Calculated properties

Crystal; Symmetry; Functional; Remark; Bulk modulus B_0 [GPa]
SrZn2Al2; I4/mmm; PBEsol; -; 63
CsAlSe3; Cc; B3LYP; -; 10
CaPdAu; Imma, orthorhombic; PBEsol; -; 106
TiAg5; P-62m, hexagonal; PET-OMAD-S (machine-learned potential); -; 122
SbGeSi6; R3, rhombohedral; PBEsol; -; 72
Hf2Ti3N4; P-3m1, trigonal; SevenNet-0 (machine-learned potential); -; 190
MoNb6Pd; I4/mmm; PBEsol; -; 203
CaMgLi; I4mm; PET-OMat-S (machine-learned potential); -; 20
BaPbSe2; P4/mmm, tetragonal; WC; -; 48
Zr2HfS2Se4; P3m1, trigonal; rVV10; -; 37
HfMo3C2N2; P-3m1, trigonal; MACE-MPA-0 (machine-learned potential); -; 314
VSn3O8; Immm, orthorhombic; MACE-MPA-0 (machine-learned potential); -; 181
BaCaZnBi2; Cmc2_1, orthorhombic; PBEsol; -; 35
CaMnRhP2; I-4m2, tetragonal; MACE-MPA-0 (machine-learned potential); -; 87
CaScLi2Ga2; P-3m1; PBEsol; -; 42
CsBaHgSb; F-43m, cubic; PET-MAD-S 1.6+D3(BJ) (machine-learned potential); -; 24
SrZn2F6; P-31m, trigonal; PBEsol; -; 73
NbW4; I4/mmm, tetragonal; PBEsol; -; 292
RbLi2ScAs2; P-3m1, trigonal; LDA; -; 43
BaLaZn3In; P3m1, trigonal; HSE12; -; 39
MgNiO2; I4_1/amd, tetragonal; MACE-MPA-0 (machine-learned potential); not the ground state; 157
ScIn5N6; P3m1, trigonal; PBEsol; -; 138
ordered LiIn0.75Ga0.25; P4/mmm, tetragonal; PET-OMat-S (machine-learned potential); doubtful: it relaxed to a cell whose proportions differ from the given one's by over 8%; 31
BaSnF4; P4/mmm, tetragonal; SevenNet-l3i5 (machine-learned potential); -; 60
GeBi2Se4; R-3m; rVV10; -; 40
Sc6Si2Te3Se; C2; PBEsol; doubtful: it relaxed to a cell whose proportions differ from the given one's by over 8%; 75
MgGa2GeN4; Pmm2, orthorhombic; PET-MAD-S 1.6 (machine-learned potential); -; 163
AgAu2Al; P6_3/mmc, hexagonal; PET-OMat-S (machine-learned potential); -; 104
Pt4GaSi; P4/mmm, tetragonal; PBEsol; -; 216
YZrP2; R-3m, rhombohedral; PBEsol; -; 118
Sr2PtAu3; R-3m, rhombohedral; MACE-MPA-0 (machine-learned potential); -; 64
ZrAuAl2; P4/mmm, tetragonal; HSE06; -; 125